Calculated properties

1. rhombohedral Ce-Mn-Co compound Ce₂Mn₂Co₁₅ (R3̄m): r²SCAN net magnetization 1.5 Bohr magnetons per atom
2. Gd3InSi (Cmmm): r²SCAN net magnetization 4.8 Bohr magnetons per atom
3. hexagonal BAs (P6₃mc): r²SCAN net magnetization 0.0 Bohr magnetons per atom
4. monoclinic KCuF₄ (potassium copper fluoride) (C2/c): r2SCAN+rVV10 net magnetization 0.0 Bohr magnetons per atom
5. tetragonal CuAlTe₂ (copper aluminum telluride) (I4̄2d): PBE net magnetization 0.0 Bohr magnetons per atom
6. Cu2ZnGeSe4 (I-4): HSEsol net magnetization 0.0 Bohr magnetons per atom
7. trigonal ZnSn₂Sb₂ (zinc tin antimonide) (P3̄m1): r²SCAN net magnetization 0.0 Bohr magnetons per atom
8. tetragonal Zn₂TcO₄ (zinc technetium oxide) (P4₁22): r²SCAN net magnetization 0.0 Bohr magnetons per atom
9. hexagonal Mn-Pt compound MnPt₃ (P6₃/mmc): r²SCAN net magnetization 1.2 Bohr magnetons per atom [observed: MnPt3 (Cu3Au type, Pm-3m): saturation moment per atom = 1.03 μB (77 K)]
10. tetragonal Fe-Co-Ir compound FeCo₂Ir₅ (I4/mmm): r²SCAN net magnetization 0.0 Bohr magnetons per atom
11. orthorhombic AgTaS₃ (silver tantalum sulfide) (Cmcm): r2SCANh net magnetization 0.0 Bohr magnetons per atom
12. triclinic Pt₂TeCl₆ (P1̄): r2SCAN+D4 net magnetization 0.0 Bohr magnetons per atom
13. tetragonal Li₂RaEuH₆ (lithium radium europium hydride) (P4/mmm): r²SCAN net magnetization 0.7 Bohr magnetons per atom
14. cubic Dy-Mg-Cu compound DyMgCu₂ (Fm3̄m): PBE (remark: 4f moments left out) net magnetization 0.0 Bohr magnetons per atom
15. In5BiSb4 (I-4): r2SCAN+rVV10 net magnetization 0.0 Bohr magnetons per atom
16. Na3Fe5O8 (P-4): r2SCAN+rVV10 net magnetization 0.2 Bohr magnetons per atom
17. tetragonal Mn-Ni-In-Sn compound Mn₂Ni₄InSn (P4mm): r²SCAN net magnetization 1.2 Bohr magnetons per atom
18. claudetite I (As₂O₃): r2SCAN+rVV10 net magnetization 0.0 Bohr magnetons per atom
19. tetragonal VNiP (vanadium nickel phosphide) (P4/nmm): PBEsol net magnetization 0.0 Bohr magnetons per atom
20. orthorhombic Mg₂FeH₄ (magnesium iron hydride) (Cmcm): r2SCAN+rVV10 net magnetization 0.0 Bohr magnetons per atom
21. monoclinic NaCr₃V₂S₈ (sodium chromium vanadium sulfide) (Cm): r²SCAN net magnetization 0.5 Bohr magnetons per atom
22. Fe2GaO4 (Imma): r2SCAN+U net magnetization 0.0 Bohr magnetons per atom [observed: Fe2GaO4 (spinel, Fd-3m): saturation moment per atom = 0.679 μB (quenched)]
23. monoclinic CsNbI₄Cl₂ (Cm): HSEsol net magnetization 0.0 Bohr magnetons per atom
24. triclinic LuMgV₂O₆ (lutetium magnesium vanadium oxide) (P1): HSE06 net magnetization 0.3 Bohr magnetons per atom